According to LDA, HfSnO4 (space group Cmmm) (+2% biaxial strain in the (001) plane) has a static dielectric constant of 18.0.

According to r²SCAN, NbNaN2 (space group R-3m) ([1-100] axis strained uniaxially by -1%) has a volume of 11.8 Å³/atom.

According to rev-vdW-DF2, HfNbCN (space group R3m) has a density of states within about 0.2 eV of the Fermi level of 0.340 states/eV per atom and a mean Fermi velocity of 6.494 10⁵ m/s.

At the PET-OMAD-S (machine-learned potential) level, AlGaAsSb (space group R3m) shows a lowest optical phonon at the zone centre (negative if imaginary) of 52.70 cm⁻¹.

According to r²SCAN, SiS2 (space group P6_3/mmc) (remark: doubtful: it includes the strain energy of another functional's geometry) has an energy relative to the I-42d structure of 612.6 meV/atom.

At the r²SCAN level, Al3Ga5S8 (space group P3m1) shows a hole mass (harmonic mean over directions) of 0.650 m_e.

According to PBEsol, AlInPAs (space group P3m1) has a volume of 24.1 Å³/atom.

At the PBEsol level, CdCu2 (space group P6_3/mmc) shows a volume of 14.1 Å³/atom.